According to r2SCAN+rVV10, a free-standing (110) film of 8 cation layers cut from polar orthorhombic (Pca21) Hf0.5Zr0.5O2 (polar axis c, Hf and Zr in alternate planes, with 2 H2O taken up on each face per 37 Å² cell) (remark: not checked against measurements; sensitive to the arrangement of H) has a mean bond length of OH bound to 3 cations (at the face with the higher vacuum level) of 2.27 Å and a mean Bader charge of OH bound to 3 cations (at the face with the higher vacuum level) of -0.70 e.
At the r2SCAN+rVV10 level, a substrate-free HfO₂ film 8 cation layers thick, cut parallel to the (110) plane of the monoclinic P21/c crystal (surface loading of 3 HCl for every 38 Å² of each face) (remark: not checked against measurements; some molecules are loosely bound and turn easily; sensitive to the arrangement of H) shows a mean bond length of OH bound to 3 cations (at the face with the higher vacuum level) of 2.25 Å, a mean Bader charge of OH bound to 3 cations (at the face with the higher vacuum level) of -0.67 e, a mean bond length of H2O bound to 1 cation (at the face with the higher vacuum level) of 2.14 Å and a mean Bader charge of H2O bound to 1 cation (at the face with the higher vacuum level) of -0.01 e.